DFT results

When InGa2AlSb4 (space group Amm2) is calculated with PBEsol+D3(BJ), the formation energy from the elements is -0.03 eV per atom.
We ran DFT (r2SCAN) on CsK2As (space group Fm-3m) and found that its formation energy from the elements is -0.44 eV per atom.
When AuK2Br3Cl (space group Amm2) is calculated with PET-MAD-S 1.6 (machine-learned potential), the formation energy from the elements is -1.38 eV per atom.
When Ga4NP2Sb (space group P-4m2) is calculated with SevenNet-l3i5 (machine-learned potential), the formation energy from the elements is -0.13 eV per atom.
We ran PBEsol+D3 on BaMg2AsSb (space group P3m1) and found that its formation energy from the elements is -0.85 eV per atom.
We ran optB88-vdW on Co5Cu (space group P-62m) and found that its formation energy from the elements is 0.06 eV per atom.
We ran DFT (LDA) on MgRb2ICl3 (space group Immm) and found that its formation energy from the elements is -1.92 eV per atom.
We ran MACE-MPA-0+D3(BJ) (machine-learned potential) on Ba2LuNbO6 (space group Fm-3m) and found that its formation energy from the elements is -3.33 eV per atom.
When InRu3Ti4 (space group P4/mmm) is calculated with hybrid DFT (HSE06) (remark: doubtful: it includes the strain energy of another functional's geometry), the formation energy from the elements is -0.65 eV per atom.
When CuAuIn (space group Imma) is calculated with DFT (PBEsol), the formation energy from the elements is -0.05 eV per atom.
When HgBa2 (space group I4/mmm) is calculated with MACE-MPA-0 (machine-learned potential), the formation energy from the elements is -0.38 eV per atom.
When Cr4VTi (space group F-43m) is calculated with DFT (PBEsol), the formation energy from the elements is -0.04 eV per atom.